DFT results

At the HSE level, double perovskite Ba2EuSbO6 (r2SCAN+D3 geometry) (remark: on the structure from r²SCAN+D3, of the electrons alone, at long wavelengths) shows a refractive index of 1.97 and a birefringence of 0.000.

According to LDA, NaCl-type lithium iodide (remark: of the electrons alone, at long wavelengths) has a refractive index of 2.12 and a birefringence of 0.000. As measured, it has a refractive index of 1.95 (Eu-activated).

According to r²SCAN, chalcopyrite ZnGeP2 (I-42d) (on the r2SCAN+rVV10 structure) (remark: of the electrons alone, at long wavelengths) has a refractive index of 3.24 and a birefringence of 0.0381. As measured, it has a refractive index of 3.09 (chalcopyrite) and a size of the birefringence of 0.039 (single crystal, positive (ne > no)).

According to r2SCAN0, thenardite (Na2SO4) (Fddd) (remark: of the electrons alone, at long wavelengths) has a refractive index of 1.45 and a birefringence of 0.0142. Experiment gives it a refractive index of 1.5 (thenardite, at 589 nm) and a size of the birefringence of 0.015 (thenardite, single crystal, at 589 nm).